Simulation summary

Crystal  Space group  System  Theory  Density of states within about 0.4 eV of the Fermi level [states/eV per atom]
Li11Mg  P-6m2  neutral Mg vacancy, 48-atom cell  DFT (PBEsol)  0.463